{"formula": "ordered BaSe0.75Te0.25", "sg": "I4/mmm, No. 139", "case": "+0.5% strain applied along the [110] axis", "xc": "r2SCAN", "average volume per atom [Å3/atom]": 38.7}
{"formula": "MoTaSe4", "sg": "P-6m2, No. 187", "xc": "LDA", "ΔEf [eV/atom]": -0.77}